Simulation summary

hexagonal MoTe$_2$ (2H, P63/mmc) with 12.5% Ta occupancy of the Mo site (1.6×10²¹ Ta atoms/cm³), layered bulk, periodic dopants (q = 0), undoped r2SCAN+rVV10 cell, w/o SOC | TASK on r2SCAN+rVV10 geometries (remark: not checked against measurements) | magnetic moment per dopant: 0.29 μB | magnetic moment on Ta: 0.03 μB | magnetic moment on Ta's neighbors: -0.02 μB
Pbca-HfO$_2$ (antipolar orthorhombic polymorph), +3% biaxial strain relative to the polar phase's (011) plane, lowest-energy orientation for this phase | DFT (LDA) (remark: not checked against measurements) | shortest edge of the pseudocubic cell: 4.958 Å | middle edge of the pseudocubic cell: 5.029 Å | longest edge of the pseudocubic cell: 5.338 Å
NH$_2$ adlayer on the Si-terminated ZrSi$_2$(021) surface (c < a < b), surface cell area 0.92 nm² | RPBE//rev-vdW-DF2 (remark: not checked against measurements; the surface itself rearranges; at best metastable in rev-vdW-DF2; may be far too high, as forms that rebuild the surface were set aside) | mean formation energy per adsorbate (15.3 per nm², against NH3(g) and H2(g)): 0.37 eV
α-quartz SiO$_2$ in P3$_2$21, No. 154, C interstitial defect (C$_{\mathrm{i}}$), lowest-energy configuration for each charge state | DD-r2SCAN (remark: not checked against measurements) | transition level above valence band (-1/-2): 8.82 eV | pressure coefficient of the transition level's height above the valence band (-1/-2): 1 meV/GPa | pressure coefficient of the transition level's depth below the conduction band (-1/-2): 128 meV/GPa
(21$\bar{3}$3) twin boundary in hcp Hf | RPBE (remark: not checked against measurements; may depend on the cell's size) | work of separation: 2.81 J/m²
amorphous In-Ga-Zn-O (In:Ga:Zn = 3:1:1), Zn atom (bonded to 4 O; 3.74 Å from the defect) at interstitial H (charge -1; as a hydroxyl; nearest metals In at 2.6 Å, In at 2.6 Å, In at 3.2 Å, Ga at 3.3 Å and Zn at 3.7 Å) | HSE06 on r2SCAN geometries (remark: such values missed their lab check; a learned potential made the glass; metals trap two of the electrons, and in HSE06 such forms are almost never as stable as charge +1) | quadrupole coupling C_Q of ⁶⁷Zn: 33.3 MHz
pseudomorphic Pt on Ag(110) | rev-vdW-DF2 (remark: the same calculation in r2SCAN+rVV10 missed its lab check on wetting) | energy per atom to add monolayer 1 from the unstrained bulk metal (negative if it wets): 0.73 eV | change in surface energy from the first monolayer, against the bulk metal: 0.98 J/m² | energy per atom to bury the first monolayer under the substrate's top layer: -0.57 eV
AlN (10$\bar{1}$0) face with all top aluminum sites singly occupied by NH$_2$ and all top nitrogen sites singly occupied by hydrogen, surface N atom (bonded to 2 H and Al, and to Si of the adsorbate; 0.1 Å above the adsorbate-free surface's top heavy atom) beside the adsorbed product of the step N-H* + SiH2Cl2 → N-SiH2Cl* + HCl, at a coverage of 1.08/nm² | HSE06 ΔSCF on r2SCAN+rVV10 geometries (remark: its lab check passed, but had no case like this; the product may have lower forms) | core-level N 1s binding energy (from the vacuum level of the adsorbate-free surface, calibrated to one measured line): 403.35 eV | core-level N 1s binding-energy shift (relative to the substrate's own line): 2.41 eV
BCl$_3$ + AlI$_3$ → BCl$_2$I + AlClI$_2$ (gas-phase ligand exchange) | ωB97M-V//ωB97X-D3(BJ) (remark: not checked against measurements) | reaction enthalpy at 298 K: 18.3 kJ/mol | Gibbs energy of reaction at 100 °C and 1 bar: 9.8 kJ/mol | Gibbs energy of reaction at 200 °C and 1 bar: 7.3 kJ/mol | Gibbs energy of reaction at 300 °C and 1 bar: 4.6 kJ/mol | Gibbs energy of reaction at 400 °C and 1 bar: 2.0 kJ/mol
wurtzite AlN with Be on 8.33% of the cation sites and Ge on 8.33% of the cation sites, stress-free, one quasi-random Al40Be4Ge4N48 cell | hybrid DFT (HSE06) (remark: the same calculation in r2SCAN+rVV10 missed its lab check) | electromechanical coupling kt²: 5.9 %
RuAl in Pm$\bar{3}$m, No. 221, tungsten on an aluminum site at an antiphase domain boundary lying on (112), R = 1/2[11$\bar{1}$], after in-plane sliding away from the ideal structure | DFT (r2SCAN) (remark: not checked against measurements; may be too low, as whole planes slid) | segregation energy (on the site nearest the fault plane, negative if bound): 0.474 eV | segregation energy (on the lowest site near the fault, negative if bound): 0.395 eV
gaseous SnCl2(AsH3), name: (arsine)dichlorotin | ωB97M-V without VV10//ωB97X-D3(BJ) (remark: not checked against measurements) | mean static electronic polarizability: 16.1 Å³
clean tungsten (110) versus OH-terminated amorphous SiO$_2$ (4.1 OH/nm²), initial uptake of Hf(NO3)4 after the inhibitor acetylacetone (enol) (100 Pa; a full layer wherever it stays), 10 Pa precursor partial pressure | transition-state theory on r2SCAN+rVV10 (no better than guessing on published processes) (remark: this method missed its lab check on sticking probabilities; first steps on ideal surfaces, not a film's selectivity; one patch of a glass that a learned potential made; the limits are for a further step that takes 1 s or no time; the slab has a lower form; this approach missed its lab check on selectivity; uptake on W(110) may be too high) | lower limit of log10 of the uptake rate on W(110) over that on SiO2 (150 °C): 0.0 | upper limit of log10 of the uptake rate on W(110) over that on SiO2 (150 °C): 1.8
In-Zn-O in the amorphous phase (In:Zn at. ratio 5:1), O atom (bonded to 4 In; to 3 In without the defect; 2.73 Å from the defect) at an O vacancy (charge 0; the missing O was bonded to 4 In; nearest metals In at 1.8 Å, In at 2.0 Å, In at 2.8 Å, In at 2.8 Å and In at 3.7 Å) | DFT (r2SCAN) (remark: such values missed their lab check; a learned potential made the glass; the structure isn't a minimum in HSE06; it may ionize in a larger cell; includes a lasting rearrangement of the glass; the sign means little, as η is near 1) | quadrupole coupling C_Q of ¹⁷O: 4.16 MHz | field-gradient asymmetry η: 0.94
HBr on beta-Si$_3$N$_4$ (0001) having 6.0 NH$_2$/nm² plus 6.0 NH/nm², associative (non-dissociative) adsorption at 0.67 nm⁻² | CCSD(T)-corrected RPA+rSE//r2SCAN+rVV10 (remark: not checked against measurements; at best metastable, as a reacted form is lower in r2SCAN+rVV10) | adsorption energy (negative if bound): -0.17 eV
adsorbate-free W(110), etch step NF3(g) → F (on 1 W) + NF2 (on 1 W) (NF3 breaking its N-F bond), 1.13 nm² surface cell | r2SCAN+rVV10 | Bader charge of the reacting N atom at the transition state: 0.62 e | Bader charge of the reacting F atom at the transition state: -0.33 e